Simulation summary

Ga2InN2As [P3m1, no. 156] | PET-MAD-S 1.6 (machine-learned potential) | volume: 16.2 Å³/atom
hcp Al, +1% biaxial strain in the (0001) plane | DFT-r2SCAN | computed band gap: 0.00 eV [experimental value: unstrained Al (phase not stated): band gap = 0 eV (a metal, no gap)]
ZnNiO2 [R-3m, no. 166], on the lattice of SnZnO2 | rev-vdW-DF2 | mean distance to the nearest neighbour: 2.018 Å | mean distance from the Ni site to its 4 nearest neighbours: 2.022 Å
L12 NiFe3, +0.5% uniaxial strain along [001] | EAM (force field) | energy relative to the unstrained cell: 0.068 meV/atom | uniaxial stress, positive in tension: 0.423 GPa
AlGa4InSb6 [R3, no. 146] | PET-OMat-S+D3(BJ) (machine-learned potential) | lowest optical phonon at the zone centre (negative if imaginary): 33.80 cm⁻¹
CdPbSe2 [Pmn21, no. 31] | DFT-PBEsol | volume: 26.3 Å³/atom
Sn3Eu [Pm-3m, no. 221] | DFT-PBEsol (remark: not the ground state) | lowest optical phonon at the zone centre (negative if imaginary): 53.53 cm⁻¹
SnCdAgIr [P21, no. 4], +0.8% biaxial strain in the (100) plane | revPBE | computed band gap: 0.00 eV
FeScO3 [R-3, no. 148] | DFT-PBE | density: 4.442 g/cm³ | mean distance to the nearest neighbour: 1.984 Å | lattice constant a: 5.251 Å | lattice constant c: 13.98 Å | mean distance from the Sc site to its 6 nearest neighbours: 2.131 Å
Sn2FeMn5 [Amm2, no. 38], +1% uniaxial strain along [010] | DFT-PBEsol | longest distance from Sn to its first shell of neighbours: 2.719 Å | mean transverse strain: -0.282 %
CrLiNBr [P-6m2, no. 187], at 4 GPa | PBE+D3(BJ) | lattice constant a: 2.962 Å | lattice constant c: 12.14 Å | density: 5.506 g/cm³ | mean distance to the nearest neighbour: 2.168 Å | mean distance from the Cr site to its 6 nearest neighbours: 2.277 Å
Mn2LaNaO6 [P4/mmm, no. 123], +0.8% uniaxial strain along [110] | DFT-PBEsol (remark: not the ground state) | volume: 10.7 Å³/atom